DFT results

crystal  functional  remark  thermodynamic threshold energy at 0 K [eV]
gas-phase dissociative ionization e⁻ + TiF(NMe2) → TiF⁺ + NMe2 + 2 e⁻  r2SCAN-D4//ωB97X-D3(BJ)  not checked against measurements  10.62
the gas-phase dissociative ionization e⁻ + InMe(NH3) → In(NH3) + CH3⁺ + 2 e⁻  CCSD(T)//ωB97X-D3(BJ)  not checked against measurements  12.08
gas-phase dissociative electron attachment e⁻ + InH2(SMe) → InH2⁻ + SMe  ωB97M-V//ωB97X-D3(BJ)  not checked against measurements  1.75
the gas-phase dissociative ionization e⁻ + HfH(iPr)3 → HfH(iPr)2 + iPr⁺ + 2 e⁻  ωB97M-V//ωB97X-D3(BJ)  not checked against measurements  10.49